First-principles data

At the r²SCAN level, tetragonal Hf2ZrO6 [I4/mmm] shows a volume of 10.8 Å3/atom.
At the GGA-PBEsol level, trigonal ordered CuS0.5Se0.5 [P3m1] ((0001) plane strained biaxially by -1.5%) shows a computed E_g of 0.00 eV.